Calculated properties

| crystal | space group | system | observed | method | remark | result |
|---|---|---|---|---|---|---|
| trigonal HgTe(10-10) slab | P3_221 | - | HgTe (F-43m): ionisation energy 5.5 eV (photoelectric threshold), electron affinity 5.5 eV | HSE06, as a correction to r2SCAN+rVV10 | - | ionization energy (HSE06) 4.95 eV; HSE06 electron affinity 4.11 eV |
| KAlTe2 | I4/mcm | (110) surface | - | HSE06, as a correction to r2SCAN+rVV10 | about 2.3 eV more on a face of like energy | ionization energy (HSE06) 3.51 eV; depth of the HSE06 conduction band edge below the vacuum level at the most stable surface 1.09 eV |